Calculated properties

According to r²SCAN+rVV10 shifted to the HSE06 gap, trigonal RbPbTbCl6 (rubidium lead terbium chloride) (space group P-31c, No. 163) (remark: 4f levels left out) has an energy at which direct absorption first reaches 1 per micrometre of 5.75 eV, a calculated excess of the optical onset over the energy gap of 0.14 eV, an energy at which direct absorption first reaches 10 per micrometre of 5.75 eV, a direct contribution to the absorption coefficient at 589 nm of 0.00 per μm and a photovoltaic efficiency limit of a 0.5 μm film from direct optical transitions of 0.0 %.
At the r²SCAN+rVV10 shifted to the HSE06 gap level, triclinic C9H11N3O3S2 (space group P-1, No. 2) shows an energy at which direct absorption first reaches 1 per micrometre of 4.21 eV, a calculated excess of the optical onset over the energy gap of 0.07 eV, an energy at which direct absorption first reaches 10 per micrometre of 4.23 eV, a direct contribution to the absorption coefficient at 589 nm of 0.00 per μm and a photovoltaic efficiency limit of a 0.5 μm film from direct optical transitions of 0.0 %.
At the r²SCAN+rVV10 shifted to the HSE06 gap level, triclinic C22H24CoN4O8 (space group P-1, No. 2) shows an energy at which direct absorption first reaches 1 per micrometre of 4.84 eV, a calculated excess of the optical onset over the energy gap of 0.88 eV, an energy at which direct absorption first reaches 10 per micrometre of 5.65 eV, a direct contribution to the absorption coefficient at 589 nm of 0.00 per μm and a photovoltaic efficiency limit of a 0.5 μm film from direct optical transitions of 0.0 %.
According to r²SCAN shifted to the HSE06 gap, orthorhombic K2TlCdF5 (potassium thallium cadmium fluoride) (space group Immm, No. 71) has an energy at which direct absorption first reaches 1 per micrometre of 6.36 eV, a calculated excess of the optical onset over the energy gap of 0.35 eV, an energy at which direct absorption first reaches 10 per micrometre of 6.51 eV, a direct contribution to the absorption coefficient at 589 nm of 0.00 per μm and a photovoltaic efficiency limit of a 0.5 μm film from direct optical transitions of 0.0 %.
At the r²SCAN shifted to the HSE06 gap level, monoclinic LiTbW2O8 (lithium terbium tungsten oxide) (space group P2/c, No. 13) (remark: 4f levels left out) shows an energy at which direct absorption first reaches 1 per micrometre of 5.26 eV, a calculated excess of the optical onset over the energy gap of 0.14 eV, an energy at which direct absorption first reaches 10 per micrometre of 5.37 eV, a direct contribution to the absorption coefficient at 589 nm of 0.00 per μm and a photovoltaic efficiency limit of a 0.5 μm film from direct optical transitions of 0.0 %.
At the r²SCAN shifted to the HSE06 gap level, tetragonal Li2RaGeS4 (space group I-42m, No. 121) shows an energy at which direct absorption first reaches 1 per micrometre of 4.35 eV, a calculated excess of the optical onset over the energy gap of 0.99 eV, an energy at which direct absorption first reaches 10 per micrometre of 4.67 eV, a direct contribution to the absorption coefficient at 589 nm of 0.00 per μm and a photovoltaic efficiency limit of a 0.5 μm film from direct optical transitions of 0.1 %.
According to r²SCAN shifted to the HSE06 gap, tetragonal Ba2Fe2OS2F2 (space group I4/mmm, No. 139) has an energy at which direct absorption first reaches 1 per micrometre of 3.35 eV, a calculated excess of the optical onset over the energy gap of 0.16 eV, an energy at which direct absorption first reaches 10 per micrometre of 3.40 eV, a direct contribution to the absorption coefficient at 589 nm of 0.00 per μm and a photovoltaic efficiency limit of a 0.5 μm film from direct optical transitions of 1.5 %.
At the r²SCAN shifted to the HSE06 gap level, trigonal lutetium oxyselenide (space group P-3m1, No. 164) shows an energy at which direct absorption first reaches 1 per micrometre of 4.12 eV, a calculated excess of the optical onset over the energy gap of 1.09 eV, an energy at which direct absorption first reaches 10 per micrometre of 4.99 eV, a direct contribution to the absorption coefficient at 589 nm of 0.00 per μm and a photovoltaic efficiency limit of a 0.5 μm film from direct optical transitions of 0.2 %.
At the r²SCAN shifted to the HSE06 gap level, monoclinic Rb2SiH2F4 (space group C2/m, No. 12) shows an energy at which direct absorption first reaches 1 per micrometre of 8.04 eV, a calculated excess of the optical onset over the energy gap of 0.07 eV, an energy at which direct absorption first reaches 10 per micrometre of 8.12 eV, a direct contribution to the absorption coefficient at 589 nm of 0.00 per μm and a photovoltaic efficiency limit of a 0.5 μm film from direct optical transitions of 0.0 %.
According to r²SCAN shifted to the HSE06 gap, LiNbO3-type lithium metatantalate has an energy at which direct absorption first reaches 1 per micrometre of 5.47 eV, a calculated excess of the optical onset over the energy gap of 0.05 eV, an energy at which direct absorption first reaches 10 per micrometre of 5.77 eV, a direct contribution to the absorption coefficient at 589 nm of 0.00 per μm and a photovoltaic efficiency limit of a 0.5 μm film from direct optical transitions of 0.0 %.
At the r²SCAN+U+rVV10 shifted to the HSE06 gap level, Tl2Hg2NiCl8 (space group P-1) shows an energy at which direct absorption first reaches 1 per micrometre of 3.76 eV, a calculated excess of the optical onset over the energy gap of 0.54 eV, an energy at which direct absorption first reaches 10 per micrometre of 4.37 eV, a direct contribution to the absorption coefficient at 589 nm of 0.00 per μm and a photovoltaic efficiency limit of a 0.5 μm film from direct optical transitions of 0.7 %.
According to r²SCAN shifted to the HSE06 gap, BaSrZn2O2Se2 (space group P3m1) has an energy at which direct absorption first reaches 1 per micrometre of 3.16 eV, a calculated excess of the optical onset over the energy gap of 0.02 eV, an energy at which direct absorption first reaches 10 per micrometre of 3.68 eV, a direct contribution to the absorption coefficient at 589 nm of 0.00 per μm and a photovoltaic efficiency limit of a 0.5 μm film from direct optical transitions of 3.0 %.
According to r²SCAN shifted to the HSE06 gap, monoclinic CuZn2TeO6 (space group P2_1/c, No. 14) has an energy at which direct absorption first reaches 1 per micrometre of 3.48 eV, a calculated excess of the optical onset over the energy gap of 0.15 eV, an energy at which direct absorption first reaches 10 per micrometre of 3.61 eV, a direct contribution to the absorption coefficient at 589 nm of 0.00 per μm and a photovoltaic efficiency limit of a 0.5 μm film from direct optical transitions of 1.3 %.
According to r²SCAN shifted to the HSE06 gap, monoclinic YAl3N4 (yttrium aluminum nitride) (space group Cm, No. 8) has an energy at which direct absorption first reaches 1 per micrometre of 4.35 eV, a calculated excess of the optical onset over the energy gap of 0.64 eV, an energy at which direct absorption first reaches 10 per micrometre of 5.00 eV, a direct contribution to the absorption coefficient at 589 nm of 0.00 per μm and a photovoltaic efficiency limit of a 0.5 μm film from direct optical transitions of 0.0 %.
According to r²SCAN shifted to the HSE06 gap, triclinic ZnSnF4 (zinc tin fluoride) (space group P1, No. 1) has an energy at which direct absorption first reaches 1 per micrometre of 4.60 eV, a calculated excess of the optical onset over the energy gap of 0.09 eV, an energy at which direct absorption first reaches 10 per micrometre of 4.78 eV, a direct contribution to the absorption coefficient at 589 nm of 0.00 per μm and a photovoltaic efficiency limit of a 0.5 μm film from direct optical transitions of 0.0 %.
According to r²SCAN+U shifted to the HSE06 gap, Ba2CeUO6 (space group C2/m) has an energy at which direct absorption first reaches 1 per micrometre of 3.57 eV, a calculated excess of the optical onset over the energy gap of 0.85 eV, an energy at which direct absorption first reaches 10 per micrometre of 6.24 eV, a direct contribution to the absorption coefficient at 589 nm of 0.00 per μm and a photovoltaic efficiency limit of a 0.5 μm film from direct optical transitions of 1.7 %.
At the r²SCAN+rVV10 shifted to the HSE06 gap level, monoclinic copper(II) chloroaluminate (space group P2_1/c, No. 14) shows an energy at which direct absorption first reaches 1 per micrometre of 2.94 eV, a calculated excess of the optical onset over the energy gap of 0.07 eV, an energy at which direct absorption first reaches 10 per micrometre of 4.71 eV, a direct contribution to the absorption coefficient at 589 nm of 0.00 per μm and a photovoltaic efficiency limit of a 0.5 μm film from direct optical transitions of 4.2 %.
At the r²SCAN+rVV10 shifted to the HSE06 gap level, Cs4PmAc3S8 (space group R-3m) (remark: 4f levels left out) shows an energy at which direct absorption first reaches 1 per micrometre of 3.48 eV, a calculated excess of the optical onset over the energy gap of 0.09 eV, an energy at which direct absorption first reaches 10 per micrometre of 3.79 eV, a direct contribution to the absorption coefficient at 589 nm of 0.00 per μm and a photovoltaic efficiency limit of a 0.5 μm film from direct optical transitions of 1.3 %.
At the r²SCAN shifted to the HSE06 gap level, CsK3Sb2O5 (space group Cm) shows an energy at which direct absorption first reaches 1 per micrometre of 4.12 eV, a calculated excess of the optical onset over the energy gap of 0.05 eV, an energy at which direct absorption first reaches 10 per micrometre of 4.27 eV, a direct contribution to the absorption coefficient at 589 nm of 0.00 per μm and a photovoltaic efficiency limit of a 0.5 μm film from direct optical transitions of 0.0 %.
According to r²SCAN+rVV10 shifted to the HSE06 gap, rhombohedral Li2TiCl6 (lithium titanium chloride) (space group R-3, No. 148) has an energy at which direct absorption first reaches 1 per micrometre of 3.44 eV, a calculated excess of the optical onset over the energy gap of 0.03 eV, an energy at which direct absorption first reaches 10 per micrometre of 3.63 eV, a direct contribution to the absorption coefficient at 589 nm of 0.00 per μm and a photovoltaic efficiency limit of a 0.5 μm film from direct optical transitions of 1.5 %.
According to r²SCAN shifted to the HSE06 gap, monoclinic Ac5Bi2O10Cl (space group C2/m, No. 12) has an energy at which direct absorption first reaches 1 per micrometre of 4.15 eV, a calculated excess of the optical onset over the energy gap of 0.26 eV, an energy at which direct absorption first reaches 10 per micrometre of 4.48 eV, a direct contribution to the absorption coefficient at 589 nm of 0.00 per μm and a photovoltaic efficiency limit of a 0.5 μm film from direct optical transitions of 0.0 %.
At the r²SCAN+rVV10 shifted to the HSE06 gap level, Cs3InO3 (space group P21/c) shows an energy at which direct absorption first reaches 1 per micrometre of 4.05 eV, a calculated excess of the optical onset over the energy gap of 0.29 eV, an energy at which direct absorption first reaches 10 per micrometre of 4.62 eV, a direct contribution to the absorption coefficient at 589 nm of 0.00 per μm and a photovoltaic efficiency limit of a 0.5 μm film from direct optical transitions of 0.0 %.
At the r²SCAN+rVV10 shifted to the HSE06 gap level, Cs3Tl3PbBr8 (space group R-3m) shows an energy at which direct absorption first reaches 1 per micrometre of 4.33 eV, a calculated excess of the optical onset over the energy gap of 0.38 eV, an energy at which direct absorption first reaches 10 per micrometre of 4.88 eV, a direct contribution to the absorption coefficient at 589 nm of 0.00 per μm and a photovoltaic efficiency limit of a 0.5 μm film from direct optical transitions of 0.0 %.
According to r²SCAN shifted to the HSE06 gap, monoclinic Bi7Ti4TaO21 (bismuth titanium tantalum oxide) (space group C2, No. 5) has an energy at which direct absorption first reaches 1 per micrometre of 4.21 eV, a calculated excess of the optical onset over the energy gap of 0.33 eV, an energy at which direct absorption first reaches 10 per micrometre of 4.66 eV, a direct contribution to the absorption coefficient at 589 nm of 0.00 per μm and a photovoltaic efficiency limit of a 0.5 μm film from direct optical transitions of 0.0 %.
According to r²SCAN+rVV10 shifted to the HSE06 gap, triclinic C24H42As2Cl2Pd (space group P-1, No. 2) has an energy at which direct absorption first reaches 1 per micrometre of 3.62 eV, a calculated excess of the optical onset over the energy gap of 0.07 eV, an energy at which direct absorption first reaches 10 per micrometre of 3.67 eV, a direct contribution to the absorption coefficient at 589 nm of 0.00 per μm and a photovoltaic efficiency limit of a 0.5 μm film from direct optical transitions of 0.9 %.
According to r²SCAN shifted to the HSE06 gap, LiBaYO3 (space group Cmcm) has an energy at which direct absorption first reaches 1 per micrometre of 4.92 eV, a calculated excess of the optical onset over the energy gap of 0.38 eV, an energy at which direct absorption first reaches 10 per micrometre of 6.46 eV, a direct contribution to the absorption coefficient at 589 nm of 0.00 per μm and a photovoltaic efficiency limit of a 0.5 μm film from direct optical transitions of 0.0 %.
According to r²SCAN+rVV10 shifted to the HSE06 gap, monoclinic lithium chlorosulfate (space group C2/m, No. 12) has an energy at which direct absorption first reaches 1 per micrometre of 6.92 eV, a calculated excess of the optical onset over the energy gap of 0.48 eV, an energy at which direct absorption first reaches 10 per micrometre of 7.77 eV, a direct contribution to the absorption coefficient at 589 nm of 0.00 per μm and a photovoltaic efficiency limit of a 0.5 μm film from direct optical transitions of 0.0 %.
According to r²SCAN+rVV10 shifted to the HSE06 gap, triclinic C9H16B9CoP2 (space group P-1, No. 2) has an energy at which direct absorption first reaches 1 per micrometre of 3.24 eV, a calculated excess of the optical onset over the energy gap of 0.39 eV, an energy at which direct absorption first reaches 10 per micrometre of 3.48 eV, a direct contribution to the absorption coefficient at 589 nm of 0.00 per μm and a photovoltaic efficiency limit of a 0.5 μm film from direct optical transitions of 3.8 %.
At the r²SCAN+rVV10 shifted to the HSE06 gap level, monoclinic tin difluoride (space group C2/m, No. 12) shows an energy at which direct absorption first reaches 1 per micrometre of 4.38 eV, a calculated excess of the optical onset over the energy gap of 0.21 eV, an energy at which direct absorption first reaches 10 per micrometre of 4.52 eV, a direct contribution to the absorption coefficient at 589 nm of 0.00 per μm and a photovoltaic efficiency limit of a 0.5 μm film from direct optical transitions of 0.0 %.
According to r²SCAN shifted to the HSE06 gap, scheelite calcium chromate(VI) has an energy at which direct absorption first reaches 1 per micrometre of 3.82 eV, a calculated excess of the optical onset over the energy gap of 0.24 eV, an energy at which direct absorption first reaches 10 per micrometre of 4.02 eV, a direct contribution to the absorption coefficient at 589 nm of 0.00 per μm and a photovoltaic efficiency limit of a 0.5 μm film from direct optical transitions of 0.3 %.
According to r²SCAN shifted to the HSE06 gap, Rb2CeCuF8 (space group P-1) has an energy at which direct absorption first reaches 1 per micrometre of 3.27 eV, a calculated excess of the optical onset over the energy gap of 0.13 eV, an energy at which direct absorption first reaches 10 per micrometre of 3.34 eV, a direct contribution to the absorption coefficient at 589 nm of 0.00 per μm and a photovoltaic efficiency limit of a 0.5 μm film from direct optical transitions of 2.3 %.
According to r²SCAN+U shifted to the HSE06 gap, Cs3MnF5 (space group I4/mcm) has an energy at which direct absorption first reaches 1 per micrometre of 6.12 eV, a calculated excess of the optical onset over the energy gap of 0.78 eV, an energy at which direct absorption first reaches 10 per micrometre of 8.83 eV, a direct contribution to the absorption coefficient at 589 nm of 0.00 per μm and a photovoltaic efficiency limit of a 0.5 μm film from direct optical transitions of 0.0 %.